Calculated properties

Formula; Symmetry; Theory; Remark; Mixing energy relative to Zr₃PdZn₂ and Ta₃PdZn₂ in the P4/mmm structure [meV per atom]
Zr5TaPd2Zn4; I4/mmm; DFT-r2SCAN; doubtful: the cell and its end members may not have kept one structure; 2.732
ZrTa₂PdZn₂; #107; r2SCAN+D3(BJ)-ATM; doubtful: the cell and its end members may not have kept one structure; 23.31
ZrTa5Pd2Zn4; I4/mmm; DFT-r2SCAN; doubtful: the cell and its end members may not have kept one structure; 8.768